the aqueous reaction NH2OH + In(OH)2(OIn(OH)2(H2O))(H2O) → In(OH)2(ONH2)(H2O) + In(OH)3(H2O), undissociated molecules at 1 mol/L in pure water, no explicit solvent | LC-ωPBE-D3(BJ)/SMD//B3LYP-D4 (remark: checked against only a few measurements) | Gibbs free energy of reaction at 25 °C 17.6 kJ/mol
reaction Al(CH3)3* + CuCl* → Al(CH3)3Cl* + Cu* on Cu(111) | rev-vdW-DF2 (remark: this method puts whole depositions too far uphill) | energy change of the surface reaction, each species adsorbed on its own 0.22 eV
the reaction Al(N(CH3)2)Cl2* → Al(N(CH3)2)Cl* + Cl* on Al/Co-terminated CoAl(110) | optB88-vdW//rev-vdW-DF2 (remark: this method puts whole depositions too far uphill) | energy change of the surface reaction, each species adsorbed on its own -0.20 eV
ferroelectric orthorhombic hafnia, Sc_Hf center | r2SCAN | Bader charge of the Sc atom in charge state +1 2.11 e | Bader charge of the Sc atom in charge state -1 2.14 e
dissociative electron attachment to gas-phase SiFClBrI yielding Br⁻ and SiFClI | PBE0-D3(BJ)//ωB97X-D3(BJ) (remark: not checked against measurements) | E_th (thermochemical, 0 K) 0.57 eV
the gas-phase reaction Al(CH3CH(CH2)CH3)2(CH3) → AlH(CH3CH(CH2)CH3)(CH3) + CH3C(CH2)CH3 | transition-state theory on ωB97M(2)//PBE0-D3(BJ) with Lindemann falloff (remark: the same calculation in ωB97M-V missed its lab check on main-group rates) | log10 of the rate constant in s⁻¹ at 300 °C in 100 Pa of N2 2.5
F_O in amorphous In-Ga-Zn-O (In:Ga:Zn = 10:1:1), at an O site originally bonded to In at 2.07 Å, In at 2.10 Å, In at 2.16 Å, Fermi level at the conduction band minimum, against ½F2 and ½O2 | HSE06 (relaxed in HSE06) (remark: a learned potential made the glass; not checked against measurements; one site in one model) | charged-state formation energy (q = +1) -1.55 eV
second transition state in the aqueous cleavage of the Si-H bond of Si(GeH3)2F-H (a cluster model of SiGe) by OH⁻, 3 further explicit waters, etchant at 1 mol/L, associative path; at this point: Si-H breaks and 2 H transfers | ωB97M-V/SMD//B3LYP-D4 | Si-H Wiberg bond order (bond to the leaving group) 0.22 | IAO net charge q(Si) of the central atom 1.11 e | IAO charge on the leaving H -0.30 e
alpha-aluminum oxide (R-3c, rhombohedral), C_Al center, neutral, 1 unpaired electron, C relaxed off the site, 1e20 defects/cm³, 300 K, relaxation-time approximation | r2SCAN + T-matrix and Boltzmann transport (remark: this method missed its lab check; leaves out scattering by the defect's spin or reorientation) | cut-off frequency below which phonon modes account for 50% of the lattice heat conduction 4.3 THz | phonon mean free path at 50% cumulative thermal conductivity 66 nm
Co(EtCp) adsorbed on Si-terminated CoSi2(111) precovered with 16.1 Si per nm², 1.49 nm² cell | optB88-vdW//rev-vdW-DF2 (remark: the same calculation in rev-vdW-DF2 missed its lab check on clean surfaces; the clean surface's cell may differ in width) | change in adsorption energy relative to the clean surface (positive = weaker binding) 0.31 eV
gas-phase ligand-exchange reaction WCl6 + Al(CH3)3 → W(CH3)Cl5 + Al(CH3)2Cl | transition-state theory with Eckart tunneling on PW6B95-D3(BJ)//ωB97X-D3(BJ) (remark: not checked against measurements) | base-10 logarithm of the limiting high-pressure rate constant k_∞ in cm³ molecule⁻¹ s⁻¹ at 100 °C -22.4 | base-10 logarithm of the limiting high-pressure rate constant k_∞ in cm³ molecule⁻¹ s⁻¹ at 200 °C -20.8 | base-10 logarithm of the limiting high-pressure rate constant k_∞ in cm³ molecule⁻¹ s⁻¹ at 300 °C -19.7 | base-10 logarithm of the limiting high-pressure rate constant k_∞ in cm³ molecule⁻¹ s⁻¹ at 400 °C -18.9
HZO (HfZrO4) (Pc, monoclinic), diffusion of interstitial iron, an ordered alloy, path: the lowest for long-range travel along one line, charge 0 | r2SCAN (remark: a rival form or path lies close; not checked against measurements) | migration volume ΔV_m = ∂E_m/∂P 2.0 Å³
the aqueous equilibrium [TiO(OH)3]⁻ + H2O ⇌ [TiO(OH)4]²⁻ + H⁺ | LC-ωPBE-D3(BJ)/SMD//B3LYP-D4 with no outer waters and a literature proton hydration energy (remark: the same calculation in ωB97M-V/SMD missed its lab check; the method's mean absolute error on like measurements is 4.1 log units) | pK_a at 25 °C 21.7
hydroxylated bixbyite In2O3(111) with 3.4 bridging OH/nm², reaction O-H* + Sn(NMe2)4 → O-Sn(NMe2)3* + HNMe2 (first ligand exchange), 1.78 nm² cell | r2SCAN+rVV10 (remark: this method missed its lab check on barriers; a barrierless path may exist) | E_a (relative to the adsorbed state) 0.21 eV | E_TS − E(separated reactants) -1.83 eV | E_a,rev (from adsorbed products) 0.63 eV | overall activation energy, largest rise from any state to a later one, with desorption included 0.39 eV
pair of neutral Ar and Mn atoms in vacuum, lowest electronic state found, relative to the separate atoms | scalar-relativistic Hartree-Fock (remark: not checked against measurements) | V(r = 0.5 Å) 898.5 eV | V(r = 0.6 Å) 528.1 eV | V(r = 0.7 Å) 306.9 eV | V(r = 0.8 Å) 183.3 eV | V(r = 0.9 Å) 118.0 eV | V(r = 1 Å) 80.95 eV
pair of neutral Ca and Te atoms in vacuum, lowest electronic state found, spin-unrestricted | scalar-relativistic MP2 (remark: unlike r2SCAN's) | number of unpaired electrons (n_α − n_β) at r = 0.35 Å 0.00 | number of unpaired electrons (n_α − n_β) at r = 1.3 Å 0.00 | number of unpaired electrons (n_α − n_β) at r = 1.4 Å 0.00